First-principles data

Q: What does DFT (r2SCAN) give for a Zn atom (bonded to 4 O; 3.11 Å from the defect) at an O vacancy holding one H (charge -1; as H on metal; the missing O was bonded to 4 Zn; nearest metals Zn at 1.6 Å, Zn at 1.8 Å, Zn at 2.1 Å, Zn at 2.3 Å and Zn at 3.1 Å) in amorphous ternary oxide containing gallium and zinc in a mole ratio of 1 to 5 (remark: such values missed their lab check; a learned potential made the glass; it may ionize in a larger cell; metals trap two of the electrons, and in HSE06 such forms are almost never as stable as charge +1)?
A: The quadrupole coupling C_Q of ⁶⁷Zn is 22.7 MHz and the field-gradient asymmetry η is 0.62.

Task: estimate the r2SCAN+rVV10 result for 4 layers of GaSe stacked AbbA BccB CbbC BaaB (anion sites in capitals) (sites lettered from the bottom, anions in capitals) (remark: not checked against measurements).
Answer: valence band maximum relative to the vacuum above (at 0.07 of the way from Γ to K) -5.517 eV, share of the valence band maximum on layer 1 from the bottom 14 %, share of the valence band maximum on layer 2 from the bottom 35 %, share of the valence band maximum on layer 3 from the bottom 36 %, share of the valence band maximum on layer 4 from the bottom 15 % and conduction band minimum relative to the vacuum above (at Γ) -3.797 eV

Task: estimate the DD-PBE0 on HSE06 geometries result for a Sn substitutional paired with an Al substitutional in cubic diamond (carbon) (charge 0, spin 1/2, about Cs symmetry, nucleus: C with 4 C at 1.50 to 1.55 Å, 4.33 Å from the atom with the most spin, mean of 2 alike).
Answer: isotropic ¹³C hyperfine coupling a 17.1 MHz, axial ¹³C hyperfine coupling b (A∥ = a + 2b) 1.67 MHz and net spin on the atom (in its Voronoi cell) 0.016 electrons

Q: What does LC-ωPBE-D3(BJ)/SMD//B3LYP-D4 give for the aqueous Hf(OH)F2-OHf(OH)3 + F⁻ reaction (Hf–O cleavage, HfO2 cluster model) (3 further explicit waters, etchant at 1 mol/L, a path on which the metal first binds the new group) (remark: this method missed its lab check; includes the metal's uptake of water; the metal may hold too few waters; forms with a further bridge, which can be much lower, were left out)?
A: The Gibbs energy of the reactant complex relative to the separated reactants (25 °C) is -82.0 kJ/mol, the Gibbs energy of the first transition state relative to the separated reactants (Hf-F forms, 25 °C) is -70.8 kJ/mol, the Gibbs energy of the intermediate relative to the separated reactants (with the bond whole and a new group other than water on the metal, 25 °C) is -156.0 kJ/mol, the Gibbs energy of the second transition state relative to the separated reactants (Hf-O breaks, 25 °C) is -81.0 kJ/mol and the Gibbs energy of the product complex relative to the separated reactants (25 °C) is -104.8 kJ/mol.

Task: estimate the transition-state theory on RPBE//r2SCAN+rVV10 result for the reaction O-Ni(C5H5)* + H2 → O-NiH* + CpH (co-reactant's ligand exchange; following O-H* + NiCp2 → O-Ni(C5H5)* + CpH; the grafted Ni is bonded to one O of the surface) on α-cristobalite SiO2(101) terminated by 4.9 non-geminal single silanol groups per nm² (1.63 nm² cell) (remark: r2SCAN+rVV10 missed its lab check on barriers; a spin crossing wasn't calculated; the products lie above the transition state).
Answer: log10 of the rate of crossing the barrier in s⁻¹ (from the gas at 1 Torr, per free site, 100 °C) -10.8, log10 of the rate of crossing the barrier in s⁻¹ (from the gas at 1 Torr, per free site, 200 °C) -7.9, log10 of the rate of crossing the barrier in s⁻¹ (from the gas at 1 Torr, per free site, 300 °C) -6.0 and log10 of the rate of crossing the barrier in s⁻¹ (from the gas at 1 Torr, per free site, 400 °C) -4.7

Q: What does r2SCAN on r2SCAN+rVV10 geometries give for a Cl atom (bonded to 3 Y of the surface) of reacted HfCl4 (split into Cl3Hf (on O and Y) and Cl (on Y)) on bixbyite-phase Y2O3(111) after hydroxylation, with 3.1 OH/nm² in bridging positions (coverage 0.52 per nm²) (remark: other products may be lower)?
A: The Bader charge of Cl (ground state) is -0.82 e, the Bader charge of Cl (with the core hole, counting its charge) is -0.01 e and the adsorbate's gain of Bader electrons with the core hole (which overstates the charge transfer) is 0.16.

Q: What does r2SCAN+rVV10//rev-vdW-DF2 give for SiH3Cl* → SiH2Cl* + H* on the Si-terminated tetragonal MoSi2(112) surface with 2.4 (CH3)3CN/nm² preadsorbed (1.65 nm² cell) (remark: the same calculation in rev-vdW-DF2 missed its lab check on clean surfaces' barriers)?
A: The activation barrier from the adsorbed reactant is 0.56 eV, the reverse activation barrier from the separately adsorbed products is 1.59 eV and the energy of the transition state relative to the gas-phase reactant is 0.22 eV.

Task: estimate the BEEF-vdW on rescaled rev-vdW-DF2 geometries result for O migration (outward) at Mo3Si(110) (Si termination) (the most weakly bound atom of an adsorbed layer of 10.3 O atoms/nm² (7 per cell), with the others left on the surface, from its most stable site 2.15 to 4.3 Å deep to that up to 2.15 Å deep) (remark: not checked against measurements; not the effective barrier, as the route passes a lower minimum that would trap the atom).
Answer: energy of the saddle point relative to the starting site (without zero-point energy) 0.30 eV

Task: estimate the r2SCAN+rVV10 on rescaled rev-vdW-DF2 geometries result for nitrogen in-diffusion at Cu(110) (1.8 N atoms/nm², from its most stable site on the surface to that up to 2.15 Å deep) (remark: the same calculation in rev-vdW-DF2 missed its lab check).
Answer: overall barrier (without zero-point energy) 0.77 eV

Task: estimate the PBEsol on HSE06 geometries result for a Zn-for-Al substitution paired with a Zn-for-Al substitution in aluminum nitride (charge -1, spin 1/2, about Cs symmetry, nucleus: Zn with 4 N at 1.99 to 2.04 Å, part of the defect, 2.03 Å from the atom with the most spin) (remark: the isotropic part lacks core polarization).
Answer: isotropic ⁶⁷Zn hyperfine coupling a -15.6 MHz and axial ⁶⁷Zn hyperfine coupling b (A∥ = a + 2b) 4.89 MHz

Task: estimate the PBE0-D3(BJ)//ωB97X-D3(BJ) result for gaseous AuCl2 (name: gold dichloride).
Answer: adiabatic electron affinity 4.24 eV

Q: What does r2SCAN on r2SCAN+rVV10 geometries give for a surface W atom (bonded to H, O and 10 W; 1.1 Å below the adsorbate-free surface's top heavy atom) beside the adsorbed product of the step N2H4 → NHNH2* + H* (N2H4 dissociates at a bond to H) on W(110) with half a monolayer of O adsorbed at three-fold hollows in a (2×1) pattern (coverage 0.88 per nm²) (remark: the product may have lower forms)?
A: The Bader charge of W (ground state) is 0.56 e and the Bader charge of W (with the core hole, counting its charge) is 0.01 e.

Q: What does PBEsol on HSE06 geometries give for a Nb-for-Zr substitution in monoclinic zirconia [P21/c] (charge -1, spin 1, about C1 symmetry)?
A: The net spin on all the Nb atoms is 1.24 electrons, the net spin on all the O atoms is 0.47 electrons and the net spin on all the Zr atoms is 0.28 electrons.

Task: estimate the r2SCAN+rVV10 result for In on free-standing 1L h-BN with a V_B under +4% biaxial strain (tensile) (remark: this method missed its lab check).
Answer: binding energy (at its deepest site, against the free atom, positive if bound) 6.46 eV, energy relative to the free atom (at the transition state for passing through) -6.20 eV, energy relative to bulk In (at its deepest site) -3.82 eV, energy relative to bulk In (at the transition state for passing through) -3.56 eV, energy relative to an adatom on the pristine sheet (at its deepest site) -6.11 eV and energy relative to an adatom on the pristine sheet (at the transition state for passing through) -5.85 eV

Q: What does optB88-vdW on rev-vdW-DF2 geometries give for an ordered monolayer of the alkene C12H7F17 (Ge-H* + R-CH=CH2 → Ge-CH2CH2R*, R = 1H,1H,2H,2H-perfluorodecyl) on H-capped Ge(111) (every first-layer Ge bearing a single H) (3.61 molecules per nm², 2 per cell) (remark: not checked against measurements)?
A: The reaction energy per molecule (from the uncoated surface and the gas, negative if favourable) is -2.46 eV.

Q: What does hybrid DFT (HSE06) give for a K-for-Ge substitution in triclinic ordered GeSe0.25S0.75 [P-1] (an ordered alloy, on the 2i site with 3 S neighbours at a mean 2.44 Å)?
A: The distance from the K atom to its nearest neighbour, S (charge -1) is 2.97 Å and the displacement of the K atom from the lattice site (charge -1) is 0.46 Å.

Q: What does rev-vdW-DF2//r2SCAN+rVV10 give for the etch step CHF3(g) → CF2 (near the surface, with no covalent bond to it) + F (on 1 Ti) + H (on 1 O), with the surface's Ti-O parted (CHF3 breaking its C-F bond) on anatase TiO2(001) without adsorbates (1.28 nm² cell) (remark: not checked against measurements; a higher saddle may lie on the way; other bonds change too; the saddle covers only a later part of the step; the saddle covers only part of the step; the surface is metastable, as it has a lower form)?
A: The reverse barrier is 0.14 eV.

Q: What does optB86b-vdW on r2SCAN geometries give for Li diffusion via vacancies in cubic trinickel silicide [Pm-3m] (on Ni's site, paired with a vacancy of Ni) (remark: the same calculation in r2SCAN missed its lab check; an upper bound)?
A: The activation energy of diffusion at a fixed vacancy concentration is 0.87 eV.

Q: What does transition-state theory on r2SCAN+rVV10 give for the reaction Si-H + HBr → Si-Br + H2 of one molecule with one Si-H bond in hydrogenated amorphous SiCN with 21 atomic percent hydrogen (simulated as Si46N32C26H28) (at one 1.49 Å bond picked as typical, with the attacked Si bonded to 1 H, 1 N and 2 C, and the leaving H to 1 Si) (remark: not checked against measurements; the glass is a bond-switching model; no tunnelling or back reaction)?
A: The log10 of the prefactor in s⁻¹ (including the zero-point term, 25 °C) is 13.9, the log10 of the prefactor in s⁻¹ (including the zero-point term, 400 °C) is 13.3 and the log10 of the prefactor in s⁻¹ (including the zero-point term, 900 °C) is 13.1.

Q: What does PBEsol on r2SCAN geometries give for Pd on Ta's site in amorphous Ta50N32O18 (mean over sites) (remark: not checked against measurements; a learned potential made the glass)?
A: The substitution energy (against bulk Pd and bulk Ta) is 0.98 eV.

Task: estimate the DFT (r2SCAN) result for an O atom (bonded to 2 In and 2 Ga; 3.38 Å from the defect) at interstitial H (charge -1; as H on metal; nearest metals Ga at 1.6 Å, In at 2.1 Å, Ga at 2.8 Å, Ga at 2.8 Å and Ga at 2.8 Å) in amorphous ternary oxide containing indium and gallium in a mole ratio of 1 to 2 (remark: not checked against measurements; a learned potential made the glass; usually not the lowest form at this charge; without the cell's charged background, about 0.2 eV higher per unit of positive charge; with the core hole its sign may differ).
Answer: initial-state O 1s binding-energy shift (relative to its element's mean in the defect-free film) -0.26 eV and initial-state O 1s binding-energy shift (relative to the same atom without the defect) -0.22 eV

Q: What does r2SCAN-D4//ωB97X-D3(BJ) give for the gas-phase dissociative electron attachment e⁻ + Co(C2Me2)(CO)2(NO) → Co(C2Me2)(CO)2 + NO⁻ (C2Me2: 2-butyne) (remark: not checked against measurements)?
A: The thermochemical threshold energy at 0 K is 1.39 eV.

Task: estimate the DFT (r2SCAN) result for a Zn atom (with a share of the trapped electrons; neighbours O at 1.96, 2.02 and 2.06 Å; nearest metal Zn at 2.46 Å; 1.78 Å from the defect) at an O vacancy holding one H (charge -1; as H on metal; the missing O was bonded to 5 Zn; nearest metals Zn at 1.8 Å, Zn at 1.9 Å, Zn at 2.1 Å, Zn at 2.2 Å and Zn at 2.3 Å) in amorphous In-Zn oxide (In:Zn = 1:2) (remark: such values missed their lab check; a learned potential made the glass; it may ionize in a larger cell; metals trap two of the electrons, and in HSE06 such forms are almost never as stable as charge +1).
Answer: quadrupole coupling C_Q of ⁶⁷Zn -15.4 MHz and field-gradient asymmetry η 0.33

Q: What does DFT (PBEsol) give for Zn-Zr co-doped wurtzite AlN with 16.7% Zn and 16.7% Zr on the cation sites ((0001) film at +3% biaxial strain, one quasi-random Al32Zn8Zr8N48 cell, uniform polarization reversal through the layered hexagonal structure) (remark: not checked against measurements)?
A: The switching barrier is 120.7 meV per formula unit, the energy of the reversed state relative to the start, with the dopants left in place is -6.5 meV per formula unit and the spontaneous polarization (half the charge switched along c) is 99.0 μC/cm².